{"compound": "LiCdAsS₃", "space_group": "Cc, No. 9", "method": "an optimally tuned hybrid with spin-orbit coupling", "theoretical band gap [eV]": 3.47}
{"compound": "Li₂BaSrSb₂", "space_group": "P6₃/mmc, No. 194", "method": "DD-r2SCANH with spin-orbit coupling", "theoretical band gap [eV]": 1.33}
{"compound": "indium trifluoride", "space_group": "R3̄c, No. 167", "measured": "band gap 8.2 eV", "method": "HSE06 hybrid DFT", "theoretical band gap [eV]": 6.32}
{"compound": "LuAuO₂", "space_group": "R3̄m, No. 166", "method": "an optimally tuned hybrid with spin-orbit coupling", "theoretical band gap [eV]": 3.79}
{"compound": "Sr₂Cd₂Zn", "space_group": "Immm, No. 71", "method": "r2SCAN meta-GGA", "theoretical band gap [eV]": 0.00}
{"compound": "NaAuTe", "space_group": "P21/m", "method": "r2SCAN+rVV10", "theoretical band gap [eV]": 1.61}
{"compound": "CsAuSe", "space_group": "Cmcm", "method": "HSE06 hybrid DFT", "theoretical band gap [eV]": 2.58}
{"compound": "rubidium tellurite", "space_group": "P3̄, No. 147", "method": "HSE06 hybrid DFT", "theoretical band gap [eV]": 4.77}